Simulation summary

We ran LDA on a chalcopyrite AgGaSe₂(110) slab in I-42d, No. 122 (t_film = 4.2 Å) and found that its E_surf is 0.4 J/m².

As measured, ZrO2 (tetragonal, P42/nmc) has a mean surface energy of 0.9 J/m² (nanostructure, surface enthalpy, nanocrystalline samples, area from XRD crystallite size, oxide melt solution calorimetry). When a ZrO₂(100) slab in P4₂/nmc, No. 137 (t_film = 7.2 Å) is calculated with GGA-PBE (remark: doubtful: it includes the strain energy of another functional's geometry), the E_surf is 1.0 J/m².

When a GaAlAs₂(11-20) slab in P3m1, No. 156 (t_film = 8.1 Å) is calculated with MACE-MPA-0+D3(BJ) (machine-learned potential), the E_surf is 0.8 J/m².

We ran MEAM (force field) on the (111) surface of L12 PtNi3 in Pm-3m (4.2 Å film) and found that its E_surf is 1.6 J/m².

We ran LDA on a TiSiGe(100) slab in Fdd2, No. 43 (t_film = 6.1 Å) and found that its E_surf is 2.2 J/m².

We ran PET-OMAD-S (machine-learned potential) on the (110) surface of TaP in I41md (4.7 Å film) and found that its E_surf is 2.4 J/m².

We ran LDA on a Na₃LiS₄(11-20) slab in P-6m2, No. 187 (t_film = 4.3 Å) (remark: doubtful: it includes the strain energy of another functional's geometry) and found that its E_surf is 0.4 J/m².

When the (100) surface of ScAlO3 in C2/m (12.3 Å film) is calculated with MACE-MPA-0 (machine-learned potential), the E_surf is 0.5 J/m².